Simulation summary

Calculations on orthorhombic InAlN$_2$ [Pna2$_1$] with r2SCAN yield an enthalpy of formation of -0.85 eV per atom.

Experiment gives MgO (periclase, Fm-3m) a formation enthalpy of -143.84 kcal/mol. Calculations on MgO [F-43m] with r2SCAN yield an enthalpy of formation of -2.82 eV per atom.

Calculations on triclinic Ca$_3$Al$_3$N$_5$ [P$\bar{1}$] with r2SCAN yield an enthalpy of formation of -1.40 eV per atom.

Calculations on orthorhombic Mg$_3$CdS$_4$ [Pmn2$_1$] with r²SCAN+rVV10 yield an enthalpy of formation of -1.44 eV per atom.